Ru on Ge's site in diamond-cubic Ge (Fd-3m) (at the measured lattice, charge -1, spin 1/2, about C3v symmetry, nucleus: Ge with 4 Ge at 2.44 to 2.45 Å, 6.1 Å from the atom with the most spin, mean of 3 alike) was studied in DD-PBE0 on HSE06 geometries (remark: sensitive to the k-mesh; rough, as it's sensitive to the k-mesh; the isotropic part lacks core polarization), where its a_iso(⁷³Ge) equals -24.8 MHz and its uniaxial part (A∥ − A_iso)/2 of the Ge-73 hyperfine tensor equals -0.44 MHz.